crystal & space group & system & method & remark & result \\
\hline
AlPd3Pt4 & C2/m & - & rMS-RPBEl & - & density of states within about 0.4 eV of the Fermi level 0.917 states/eV per atom \\
TaW3SSe7 & P3m1 & neutral Se vacancy (site 6 of 7), 36-atom cell, from the pure elements & PET-OMat-S (machine-learned potential) & doubtful: it includes the strain energy of another functional's geometry & formation energy 3.08 eV \\
AlPd6Y & P4/mmm & neutral hydrogen interstitial (H_i), supercell size: 32 atoms, reference: pure elements & N12 & doubtful: it includes the strain energy of another functional's geometry & formation energy -0.39 eV \\
C3CrTa2 & P-3m1 & niobium on the chromium site (Nb_Cr), substituted fraction x = 1/8 & r²SCAN & - & lattice constant a 3.133 Å; lattice constant c 14.99 Å; mean distance from the doped site to its 6 nearest neighbours 2.207 Å; change in volume per atom 1.016 % \\